Simulation summary

formula  space group  method  remark  energy of mixing from Hf2WPd and Hf2WAu in the P4/mmm structure [meV/atom]
orthorhombic intermetallic Hf6W3Pd2Au  Cmmm  WC  doubtful: it includes the strain energy of another functional's geometry  4.190